Computed values

| formula | space group | case | method | remark | ΔEf [eV] |
|---|---|---|---|---|---|
| Al3As5Ga3P | Pm | neutral As monovacancy (site 5 of 5), 24-atom supercell, referenced to the pure elements | LDA | doubtful: it includes the strain energy of another functional's geometry | 3.4 |